Simulation summary

Formula  Case  Theory  Remark  Result
In-Ga-Zn oxide (amorphous, 10:1:1 metal atomic ratio)  In atom (bonded to 5 O; to 6 O without the defect; 2.61 Å from the defect) at interstitial H (charge +1; as a hydroxyl; nearest metals In at 2.5 Å, In at 2.6 Å, In at 2.6 Å, In at 2.9 Å and In at 3.1 Å)  r2SCAN  such values missed their lab check, which had only other elements; a learned potential made the glass  quadrupole coupling constant C_Q of ¹¹⁵In 149 MHz; electric-field-gradient (EFG) asymmetry η 0.87
bare C54-TiSi2(001)  intact adsorbed CF3COOH, coverage 0.64 per nm²  r²SCAN on r²SCAN+rVV10 geometries  the thin slab distorts; the surface is metastable, as it has a lower form  work function after adsorption 3.85 eV
OSG network (SiCOH) of composition Si30C10O55H30 with a third as many CH3 groups as silicon atoms  reaction Si-CH3 + H2O → Si-OH + CH4 of one molecule with one Si-CH3 bond, product configuration for a single 1.83 Å bond chosen for a low saddle-point energy, initial neighbours 3 O and 1 C for the attacked Si, 3 H and 1 Si for the leaving C, angles to the bond at the latter 109°, 111° and 113°  r²SCAN+rVV10  the glass is a bond-switching model  net Bader charge of the silicon atom under attack 3.26 e; Bader charge on the O atom of the molecule -1.48 e
ligand-exchange pathway from SiHCl3 + Al(C2H5)3 to SiCl3CH2CH3 + AlH(C2H5)2 in the gas phase  -  PBE0-D3(BJ)//ωB97X-D3(BJ)  not checked against measurements  298 K activation enthalpy for the singlet channel measured from the separated-reactant asymptote 54.7 kJ/mol
extra Ru atom in amorphous SiO2 with one OH group per six Si  charge state +2, E_F at midgap, averaged over the lowest-energy site of each cell  DD-PBE0 on r²SCAN geometries  not checked against measurements; the glass is a bond-switching model  solution energy relative to an isolated Ru atom -1.75 eV
InGaZnO4 (amorphous, low density, 5.24 g/cm³)  Ga atom (neighbours O at 1.84, 1.84, 1.90 and 1.92 Å; nearest metal Zn at 3.02 Å; 4.48 Å from the defect) at an O vacancy (charge +1; the missing O was bonded to 1 In and 3 Zn; nearest metals In at 1.9 Å, Zn at 2.3 Å, Zn at 2.3 Å, Zn at 2.5 Å and Ga at 3.8 Å)  r2SCAN  not checked against measurements; a learned potential made the glass; this method's Ga and In couplings were 30 to 70% too small in two measured radicals; the isotropic part lacks core polarization; this form is never the stable one in HSE06  a_iso for ⁶⁹Ga 121 MHz; smallest-magnitude principal value of the ⁶⁹Ga hyperfine tensor 117 MHz; gallium-69 principal hyperfine parameter A of intermediate magnitude 117 MHz; principal ⁶⁹Ga HFCC (largest in magnitude) 128 MHz
3-atom W cluster on bare distorted cubic TaN(100)  most favorable adsorption geometry found, cluster unreacted with the surface  RPBE  the same calculation in r2SCAN+rVV10 missed its lab check; rests on an intact structure that is metastable against reacting with the surface; a soft, vacancy-free slab, unlike the real crystal  −E_form per atom of the adsorbed cluster, relative to isolated adatoms (positive = stable) 1.26 eV; dissociation energy for loss of one atom as an isolated adatom 1.92 eV; excess energy per atom relative to the bulk metal 2.67 eV; cohesive energy per atom of the adsorbed cluster, including its bonding to the surface, vs. free atoms (positive = bound) 4.99 eV
dissociation of adsorbed Mo(NH)Cl2 into adsorbed MoNCl2 and H on Mo/N-terminated β-Mo2N(001)  -  r²SCAN+rVV10//rev-vdW-DF2  the same calculation in rev-vdW-DF2 missed its lab check; the barrier may be too low, as DFT didn't follow the whole path  forward activation barrier from the adsorbed reactant 0.90 eV